DFT results

| crystal | space group | case | theory | remark | result |
|---|---|---|---|---|---|
| Ta<sub>2</sub>Ti<sub>2</sub>WRu<sub>3</sub> | P4mm | 2/2 SL | OFR2 | - | average DOS within approximately ±0.4 eV of the Fermi level 0.551 states/eV per atom |
| Ta<sub>2</sub>WAl | P4/mmm | - | DFT-HSE06 | - | average DOS within approximately ±0.4 eV of the Fermi level 0.404 states/eV per atom; arithmetic mean of the Voigt and Reuss shear moduli 99.66 GPa; E<sub>VRH</sub> 258.4 GPa; elastic constant C<sub>11</sub> 299.2 GPa; elastic constant C<sub>12</sub> 178.5 GPa; elastic constant C<sub>13</sub> 148.4 GPa |
| Sc<sub>2</sub>SnS | R-3m | - | SCAN+rVV10 | - | average DOS within approximately ±0.4 eV of the Fermi level 0.542 states/eV per atom |
| Cr<sub>6</sub>SnGe | P-6m2 | 1/1 SL | DFT-HSE06 | - | average DOS within approximately ±0.4 eV of the Fermi level 0.441 states/eV per atom |
| Hf3Zr3FeSe2 | P-62m | 1 + 1 superlattice | DFT-PBEsol | - | average DOS within approximately ±0.4 eV of the Fermi level 0.759 states/eV per atom |
| CrCoCuIn | P4/nmm | 1/1 SL | BEEF-vdW | - | average DOS within approximately ±0.4 eV of the Fermi level 0.820 states/eV per atom; spin polarisation near the Fermi level 38.55 %; maximum local spin moment 2.916 μB |
| PdRu | P-6m2 | 1/1 SL | DFT (LDA) | - | average DOS within approximately ±0.4 eV of the Fermi level 1.415 states/eV per atom |
| TaRhCuNi<sub>3</sub> | R3m | - | DFT-HSE06 | - | average DOS within approximately ±0.4 eV of the Fermi level 0.529 states/eV per atom |
| AgInTe2 | Pmn21 | - | SOGGA | - | average DOS within approximately ±0.4 eV of the Fermi level 0.118 states/eV per atom |
| Ta<sub>8</sub>MnFeP<sub>2</sub> | P4/m | 2/2 SL | DFT-r2SCAN | - | average DOS within approximately ±0.4 eV of the Fermi level 0.720 states/eV per atom; spin polarisation near the Fermi level -4.68 %; maximum local spin moment 1.627 μB |
| Y<sub>6</sub>HfTiO<sub>2</sub> | P4/mmm | 1/1 SL | DFT-r2SCAN | doubtful: the cells may be in different spin or electronic states, so their differences needn't come from the stated change | average DOS within approximately ±0.4 eV of the Fermi level 1.127 states/eV per atom |
| InGaBiAs | Pmm2 | 3/3 SL | DFT-r2SCAN | - | average DOS within approximately ±0.4 eV of the Fermi level 0.084 states/eV per atom |
| Ti<sub>4</sub>ZnGaN<sub>2</sub> | P-3m1 | 2/2 SL | DFT-PBEsol | - | average DOS within approximately ±0.4 eV of the Fermi level 0.470 states/eV per atom |
| In4SeS | R3m | 1 + 1 superlattice | LAK | - | average DOS within approximately ±0.4 eV of the Fermi level 0.281 states/eV per atom |
| MnCo2Ga4 | P4/mmm | - | DFT-PBEsol | - | average DOS within approximately ±0.4 eV of the Fermi level 0.648 states/eV per atom; spin polarisation near the Fermi level -17.35 %; maximum local spin moment 1.898 μB; magnetocrystalline anisotropy energy E<sub>MCA</sub> (positive favors an easy axis) 0.009 meV/atom; magnetocrystalline anisotropy energy density (positive for an easy axis) 0.111 MJ/m³; element-resolved orbital moment for the most magnetic element 0.030 μB |
| Zr<sub>2</sub>Ti<sub>2</sub>Mn<sub>3</sub>Rh | P4mm | 2/2 SL | DFT (LDA) | - | average DOS within approximately ±0.4 eV of the Fermi level 1.127 states/eV per atom; spin polarisation near the Fermi level -31.06 % |